r2SCAN with HSE06 band edges run on Cd2GeSiP4 (I-4), Ge on Cd's site, site 2a at 0 0 0 finished: zero phonon line (hole capture at charge 0) = 1.14 eV, relaxation energy (hole capture at charge 0) = 0.30 eV, mean phonon energy (hole capture at charge 0) = 29 meV, lower bound on the Huang Rhys factor (hole capture at charge 0) = 10.3, classical barrier to nonradiative capture (hole capture at charge 0) = 0.58 eV, emission peak if radiative (hole capture at charge 0) = 0.84 eV
r2SCAN+rVV10 with HSE06 band edges run on Ag1 Ge1 In1 Te4 (#82), Ge on the In site finished: zero phonon line (hole capture at charge 0) = 0.76 eV, relaxation energy (hole capture at charge 0) = 0.27 eV, mean phonon energy (hole capture at charge 0) = 13 meV, lower bound on the Huang Rhys factor (hole capture at charge 0) = 20.7, classical barrier to nonradiative capture (hole capture at charge 0) = 0.23 eV, emission peak if radiative (hole capture at charge 0) = 0.50 eV
r2SCAN with HSE06 band edges run on YPtSb (F-43m), N on Sb's site finished: zero phonon line (electron capture at charge 0) = 0.61 eV, relaxation energy (electron capture at charge 0) = 0.07 eV, emission peak if radiative (electron capture at charge 0) = 0.54 eV, emission width at 300 K (electron capture at charge 0) = 0.14 eV
r2SCAN with HSE06 band edges run on orthorhombic potassium calcium fluoride (#62), F-site S, 8d site (0.21, 0.54, 0.71) (remark: further charges may be stable) finished: zero phonon line (hole capture at charge -1) = 4.96 eV, relaxation energy (hole capture at charge -1) = 1.36 eV, mean phonon energy (hole capture at charge -1) = 39 meV, lower bound on the Huang Rhys factor (hole capture at charge -1) = 35.2, classical barrier to nonradiative capture (hole capture at charge -1) = 2.38 eV, emission peak if radiative (hole capture at charge -1) = 3.60 eV
r2SCAN with HSE06 band edges run on ordered Sr0.75Ca0.25O (#65), O interstitial finished: zero phonon line (hole capture at charge -2) = 2.64 eV, relaxation energy (hole capture at charge -2) = 1.22 eV, mean phonon energy (hole capture at charge -2) = 38 meV, lower bound on the Huang Rhys factor (hole capture at charge -2) = 31.8, classical barrier to nonradiative capture (hole capture at charge -2) = 0.41 eV, emission peak if radiative (hole capture at charge -2) = 1.42 eV
r2SCAN+rVV10 with HSE06 band edges run on palladium selenite (PdSeO3) (#11), Pd interstitial finished: zero phonon line (electron capture at charge +1) = 1.69 eV, relaxation energy (electron capture at charge +1) = 0.46 eV, mean phonon energy (electron capture at charge +1) = 31 meV, lower bound on the Huang Rhys factor (electron capture at charge +1) = 14.8, classical barrier to nonradiative capture (electron capture at charge +1) = 0.83 eV, emission peak if radiative (electron capture at charge +1) = 1.23 eV
r2SCAN with HSE06 band edges run on B6 Br1 Cs3 H12 Se4 (#186), Se on the B site, Wyck. 6c, x/a = 0.23, y/b = 0.77, z/c = 0.37 finished: zero phonon line (electron capture at charge 0) = 3.23 eV, relaxation energy (electron capture at charge 0) = 1.49 eV, emission peak if radiative (electron capture at charge 0) = 1.74 eV, emission width at 300 K (electron capture at charge 0) = 0.76 eV
r2SCAN with HSE06 band edges run on CaGa2Se4 (Fddd), Ga on Se's site, site 32h at 0.0 0.09 0.25 (remark: further charges may be stable) finished: zero phonon line (hole capture at charge -1) = 1.58 eV, relaxation energy (hole capture at charge -1) = 0.43 eV, mean phonon energy (hole capture at charge -1) = 20 meV, lower bound on the Huang Rhys factor (hole capture at charge -1) = 21.4, classical barrier to nonradiative capture (hole capture at charge -1) = 0.77 eV, emission peak if radiative (hole capture at charge -1) = 1.15 eV